{"formula": "Ru growth on Ru(0001) by thermal ALD with alternating pulses of Ru(acac)3 and SiH(CH3)3", "case": "doses: 10 Pa for 2 s then 100 Pa for 10 s, with 5 s purges, acac: acetylacetonate", "xc": "a mean-field microkinetic model on RPBE//rev-vdW-DF2 (worse than guessing on published processes)", "remark": "this model missed its lab check; the model has no sink for the precursor's carbon, so any that stays limits growth; no growth of Ru, with solid C favoured; that may be false, as this functional puts deposition too far uphill; not yet steady", "net growth per cycle (GPC) of Ru at 100 °C [atoms/nm²]": 0.00}